When Cs₂SeBr₆ (cesium hexabromoselenate) [Fm-3m] ((001) biaxial strain, ε_∥ = +1%, ε_⊥ = 0) is calculated with GGA-PBEsol, the strain energy is 0.537 meV atom⁻¹ and the mean in-plane stress σ_∥ (positive = tensile) is 0.244 GPa.
We ran EAM (force field) on TaW [P2/m] (+1% [100] uniaxial strain) and found that its strain energy is 1.578 meV atom⁻¹ and its uniaxial stress (tension positive) is 2.982 GPa.
When TaO₂F (tantalum dioxyfluoride) [P4/mmm] (-3.6% [001] uniaxial strain) is calculated with GGA-PBE, the strain energy is 24.14 meV atom⁻¹ and the uniaxial stress (tension positive) is -14.29 GPa.
We ran PET-MAD-S 1.6 (machine-learned potential) on Ti₇NbC₄ [R3m] (biaxial ε_∥ = -1.2%, (10-10) plane) and found that its strain energy is 3.110 meV atom⁻¹ and its mean in-plane stress σ_∥ (positive = tensile) is -3.108 GPa.
We ran MACE-MPA-0 (machine-learned potential) on LaTi₃Si₄ [Pm] (biaxial ε_∥ = -2.4%, (010) plane) and found that its strain energy is 12.90 meV atom⁻¹ and its mean in-plane stress σ_∥ (positive = tensile) is -5.034 GPa.
We ran bond-order (force field) on CdZn₂Te₃ [C222₁] (biaxial ε_∥ = +0.75%, (100) plane) and found that its strain energy is 0.605 meV atom⁻¹ and its mean in-plane stress σ_∥ (positive = tensile) is 0.439 GPa.
When Ta₂Al₃C₄ [P6₃/mmc] ((11-20) biaxial strain, ε_∥ = +2%, ε_⊥ = 0) is calculated with MACE-MPA-0 (machine-learned potential), the strain energy is 13.88 meV atom⁻¹ and the mean in-plane stress σ_∥ (positive = tensile) is 9.334 GPa.
When Al₂O₃ (alumina) [R3m] (+1.2% [0001] uniaxial strain) is calculated with PET-MAD-S 1.6+D3(BJ) (machine-learned potential), the strain energy is 1.648 meV atom⁻¹ and the uniaxial stress (tension positive) is 4.794 GPa.
When Sc₄IrCuAl₂ [R-3m] (biaxial ε_∥ = -1%, (0001) plane) is calculated with SevenNet-0 (machine-learned potential), the strain energy is 1.482 meV atom⁻¹ and the mean in-plane stress σ_∥ (positive = tensile) is -1.298 GPa.
When B20 CoSi [P213] (-1.5% uniaxial strain along [110]) is calculated with PET-MAD-S 1.6 (machine-learned potential), the strain energy is 2.350 meV atom⁻¹ and the uniaxial stress (tension positive) is -4.806 GPa.
When a sheet of CaPb3I8 (+1.5% biaxial strain in its plane) is calculated with GGA-PBE, the strain energy is 1.647 meV atom⁻¹ and the average in-plane stress σ_2D (+ tensile, − compressive) is 0.274 N/m.
When HfZrS₄ [P-3m1] (-0.8% [1-100] uniaxial strain) is calculated with PET-OMat-S+D3(BJ) (machine-learned potential), the strain energy is 0.501 meV atom⁻¹ and the uniaxial stress (tension positive) is -0.954 GPa.
We ran GGA-PBEsol on K₂HgO₂ [I4/mmm] (-1% [110] uniaxial strain) and found that its strain energy is 0.425 meV atom⁻¹ and its uniaxial stress (tension positive) is -0.490 GPa.
When Al₂Cu [P-3m1] ((0001) biaxial strain, ε_∥ = +2%, ε_⊥ = 0) is calculated with GGA-PBEsol (remark: doubtful), the strain energy is 7.648 meV atom⁻¹.
We ran MACE-MPA-0 (machine-learned potential) on W₅GeSi₉ [Fmm2] (biaxial ε_∥ = -1%, (001) plane) and found that its strain energy is 5.619 meV atom⁻¹ and its mean in-plane stress σ_∥ (positive = tensile) is -6.705 GPa.
When HfZrO₄ (HZO) [Pc] (biaxial ε_∥ = -0.5%, (010) plane) is calculated with r²SCAN, the strain energy is 0.446 meV atom⁻¹ and the mean in-plane stress σ_∥ (positive = tensile) is -1.226 GPa.